DFT results

interfacial Sc at coincident Mo(001)/TiN(001), one solute per 0.79 nm² of interface, lattice-matched at 8:9 surface cells with a 45° twist, mismatch strain of -0.7% and -0.7% taken up by TiN
functional: r2SCAN
remark: not checked against measurements; an idealized interface, with no sites tried inside the TiN
E_seg^FS, solute from a bulk substitutional site in Mo to the Mo fracture surface (negative = binding): -1.78 eV